Calculated properties

Compound, Space group, Theory, Electron band mass [m0]
F6GaY, "Fm-3m, no. 225", GLLB-SC, 0.69